Computed values

- AlGa3Ge2O10 (Cm): MACE-MPA-0+D3(BJ) (machine-learned potential) transverse speed of sound in a polycrystal 3.852 km/s, elastic Debye temperature 582.8 K
- Mo2Se3Te (Pm, monoclinic), neutral point defect V_{Mo} (next to 2 Mo, 5 Se and 1 Te), 24-site supercell: r2SCAN+D3(BJ) density of states within about 0.4 eV of the Fermi level 0.218 states/eV per atom
- Zn11Sr3 (C2/m, monoclinic): TM density of states within about 0.4 eV of the Fermi level 0.421 states/eV per atom
- NbTe2 (P-6m2), sheet, 2 layers: HSE06+D3(BJ) density of states within about 0.2 eV of the Fermi level 0.793 states/eV per atom